First-principles data

InFrO2(110) slab (I-42d), 11.2 Å film by HISS -> calculated band gap E_g 3.49 eV
Cu3Ag5(11-20) slab (R3m), 7.0 Å film by r2SCAN meta-GGA -> mean nearest-neighbour (NN) spacing 2.605 angstrom, slab thickness d between the centres of the outermost atoms 5.833 angstrom, minimum interatomic distance 2.388 angstrom
Sr2Ag4ZnAl3 (P-4m2), neutral Sr vacancy, 40-atom cell, from the pure elements by DFT-LDA (remark: doubtful: it includes the strain energy of another functional's geometry) -> defect formation energy 3.80 eV
CdK2GeSe4, film, in (100) orientation,, about 8 Å thick (on the ordered crystal's own axes) by DFT (PBEsol) -> lattice constant a 7.536 angstrom, unit cell dimension b 8.438 angstrom, mean nearest-neighbour (NN) spacing 2.601 angstrom, thickness excluding van der Waals radii 6.369 angstrom
Lu3YS4Te2 (C2) by PET-OMat-S (machine-learned potential) -> Hill shear modulus 24.79 GPa, Young's modulus E in the Hill approximation 63.26 GPa, highest zone-center phonon frequency of the computed cell 317.4 cm-1, formation energy referenced to the Immm phases of Lu2S2Te and Y2S2Te 1.254 meV/atom, ν_VRH 0.276, speed of sound (longitudinal, polycrystalline) 3.740 km s⁻¹
ZnMnCs2F6 (Fm-3m), Al incorporated on the Zn sublattice, 1 in 4 by HSE06 hybrid DFT (remark: doubtful: the moment doesn't fit the electron count, so bands are partly filled on this k-mesh) -> calculated maximum gap around the Fermi energy 4.314 eV, calculated energy separation between the highest filled and lowest empty states 0.000 eV, total spin magnetic moment of the cell 20 Bohr magnetons, largest single-site spin moment (m_max) 4.518 Bohr magnetons
GaHf4GeC2 (P-6m2) by r2SCAN meta-GGA -> D(E) averaged from about 0.4 eV below to about 0.4 eV above E_F 0.302 states/eV per atom
Al2ZnAu2La (C2/m) by HSE06 hybrid DFT -> D(E) averaged from about 0.4 eV below to about 0.4 eV above E_F 0.397 states/eV per atom